amorphous Si20.5Al19O42.3N18.1 was studied in r2SCAN+rVV10 (remark: a learned potential made the glass), where its density equals 2.903 g/cm³, its Young's modulus equals 146 GPa, its mean coordination of the cations equals 4.16, its mean bond length equals 1.753 Å and its formation energy equals -2.45 eV/atom.
amorphous B0.36C0.28N0.36:H (50 at.% H, 2.080 g/cc) was studied in r2SCAN with HSE06's shift (remark: a learned potential made the glass; this method failed a lab check: refractive index), where its refractive index at 633 nm equals 1.998.
amorphous Ti-Pb-Nb-O (cation ratio Ti:Pb:Nb = 51:40:9) was studied in r2SCAN with HSE06's shift (remark: a learned potential made the glass), where its calculated Tauc gap equals 3.63 eV and its refractive index at 633 nm equals 2.342.
Within r2SCAN+rVV10, amorphous Si52La40Zr8 oxynitride with 12% N (remark: a learned potential made the glass) is found to have a density of 4.601 g/cm³, a Young's modulus of 90.2 GPa, a mean coordination of the cations of 5.55, a mean bond length of 2.171 Å and a formation energy of -3.14 eV/atom.
amorphous B0.884N0.116:H (31 at.% H, 1.175 g/cc) was studied in r2SCAN with HSE06's shift (remark: a learned potential made the glass; this method failed a lab check: refractive index), where its refractive index at 633 nm equals 2.021.
amorphous Sb2Se3 was studied in r2SCAN (remark: a learned potential made the glass), where its static dielectric constant equals 27.3.
amorphous germanium-phosphorus-tellurium-selenium (20 at.% Ge, 10 at.% P, 18 at.% Te and 52 at.% Se) was studied in r2SCAN (remark: a learned potential made the glass), where its static dielectric constant equals 10.2.
Within r2SCAN with HSE06's shift, amorphous Si26.2Al9.5Ca4O39.2N21.1 (remark: a learned potential made the glass) is found to have a calculated Tauc gap of 5.35 eV and a refractive index at 633 nm of 1.720.
Within r2SCAN with HSE06's shift, amorphous silicon-arsenic-selenium (11 at.% Si, 6 at.% As and 83 at.% Se) (remark: a learned potential made the glass) is found to have a refractive index at 1550 nm of 2.430.
Within r2SCAN with HSE06's shift, amorphous Ge50Te27S23 (remark: a learned potential made the glass; this method failed a lab check: Tauc gap, between like materials) is found to have a calculated Tauc gap of 0.419 eV.
Within r2SCAN with HSE06's shift, amorphous Si-Ca-Zn-Zr-O (cation ratio Si:Ca:Zn:Zr = 63:14:12:11) (remark: a learned potential made the glass) is found to have a calculated Tauc gap of 5.81 eV and a refractive index at 633 nm of 1.628.
Within r2SCAN, amorphous Si20.2B17.2O55.8N6.9 (remark: a learned potential made the glass) is found to have a static dielectric constant of 3.82.